{"compound": "IrO2", "space_group": "P42/mnm", "system": "at 12 GPa", "method": "r2SCAN", "density of states within about 0.2 eV of the Fermi energy [states/eV per atom]": 0.443}
{"compound": "C1 N2 Nb2 Ti1", "space_group": "I4/mmm", "method": "RPBE", "density of states within about 0.2 eV of the Fermi energy [states/eV per atom]": 0.356}
{"compound": "cubic LaH2", "method": "PBE", "density of states within about 0.2 eV of the Fermi energy [states/eV per atom]": 0.313, "average v_F [10⁵ m/s]": 5.190}
{"compound": "B1 N2 Sb1", "space_group": "P-4m2", "method": "WC", "density of states within about 0.2 eV of the Fermi energy [states/eV per atom]": 0.585, "average v_F [10⁵ m/s]": 3.887}
{"compound": "intermetallic YAg2Al", "space_group": "Fm-3m", "method": "PBEsol", "density of states within about 0.2 eV of the Fermi energy [states/eV per atom]": 0.368, "average v_F [10⁵ m/s]": 6.611, "arithmetic mean of the Voigt and Reuss shear moduli [GPa]": 20.83, "E_Hill [GPa]": 58.24, "C11 [GPa]": 115.2, "C12 [GPa]": 85.19}
{"compound": "rock-salt NbC", "space_group": "Fm-3m", "experiment": "shear modulus 200 GPa (cubic, 293 K), Young's modulus 580 GPa, C11 620 GPa (rock salt, single crystal), C12 200 GPa (rock salt, single crystal)", "method": "PBEsol", "density of states within about 0.2 eV of the Fermi energy [states/eV per atom]": 0.360, "average v_F [10⁵ m/s]": 8.202, "arithmetic mean of the Voigt and Reuss shear moduli [GPa]": 222.4, "E_Hill [GPa]": 542.2, "C11 [GPa]": 721.8, "C12 [GPa]": 121.9}
{"compound": "L21 ZrCu2Al", "method": "WC", "density of states within about 0.2 eV of the Fermi energy [states/eV per atom]": 0.318, "average v_F [10⁵ m/s]": 7.075}
{"compound": "Tl", "space_group": "P63/mmc", "method": "r2SCAN", "density of states within about 0.2 eV of the Fermi energy [states/eV per atom]": 0.412, "average v_F [10⁵ m/s]": 11.35}